Calculated properties

At the AM05 level, CdTe (space group P63/mmc) shows a theoretical bandgap energy of 0.0 eV. Experimentally, CdTe (F-43m) has a band gap of 1.44 eV (298 K).